Calculated properties

Formula; Symmetry; Case; Functional; Remark; Result
Fe₂CoPt₂Ni; P4mm; -; DFT-r2SCAN; -; "aggregate shear-wave velocity VS 2.594 km s⁻¹; elastic Debye temperature θD 368.1 K"
TiRu2Ni; P4/mmm; on the lattice of WRu2Ni; DFT-r2SCAN; -; "aggregate shear-wave velocity VS 3.148 km s⁻¹; elastic Debye temperature θD 442.4 K"
GaAl₄P₅; I4̄m2; -; DFT-r2SCAN; -; "aggregate shear-wave velocity VS 4.434 km s⁻¹; elastic Debye temperature θD 536.4 K"
PdMn; P4/mmm; -; DFT-HSE06; doubtful: it relaxed to a cell whose proportions differ from the given one's by over 8%; "aggregate shear-wave velocity VS 2.485 km s⁻¹; elastic Debye temperature θD 331.9 K"
Na₂Sb₂SeS₃; C2/m; -; PET-OMAD-S (machine-learned potential); -; "aggregate shear-wave velocity VS 2.374 km s⁻¹; elastic Debye temperature θD 274.8 K"
Ag₂CdSiSe₂Te₂; Pc; -; PET-OMat-S (machine-learned potential); -; "aggregate shear-wave velocity VS 1.643 km s⁻¹; elastic Debye temperature θD 178.1 K"
Ti₂FePt₉; P4/mmm; -; DFT-PBEsol; not the ground state; "aggregate shear-wave velocity VS 2.542 km s⁻¹; elastic Debye temperature θD 345.6 K"
AgCu₂AsSe₄; P4̄2m; -; DFT-PBEsol; doubtful; aggregate shear-wave velocity VS 1.532 km s⁻¹
GaSiP; R3m; -; DFT-PBEsol; -; "aggregate shear-wave velocity VS 3.946 km s⁻¹; elastic Debye temperature θD 479.2 K"
Ca₃ZnO; Pm3̄m; -; DFT-r2SCAN; doubtful; "aggregate shear-wave velocity VS 3.404 km s⁻¹; elastic Debye temperature θD 399.3 K"
Cu2HgSnS2Se2; P1; -; PET-OMat-S (machine-learned potential); -; "aggregate shear-wave velocity VS 1.903 km s⁻¹; elastic Debye temperature θD 221.5 K"
Ba₂SrO₃; C2/m; C2-ordered; SevenNet-0 (machine-learned potential); -; "aggregate shear-wave velocity VS 2.466 km s⁻¹; elastic Debye temperature θD 298.9 K"
HgMgSeTe; Pmn2₁; -; DFT-PBEsol; -; "aggregate shear-wave velocity VS 1.531 km s⁻¹; elastic Debye temperature θD 164.4 K"
BeZnSnGeP4; Ama2; -; PET-MAD-S 1.6 (machine-learned potential); -; "aggregate shear-wave velocity VS 3.424 km s⁻¹; elastic Debye temperature θD 415.7 K"
RbHg₂InTe₄; I222; -; DFT-r2SCAN; -; "aggregate shear-wave velocity VS 1.153 km s⁻¹; elastic Debye temperature θD 111.8 K"
GdCoPbSi2; Ama2; -; PET-OMat-S (machine-learned potential); -; "aggregate shear-wave velocity VS 2.146 km s⁻¹; elastic Debye temperature θD 267.1 K"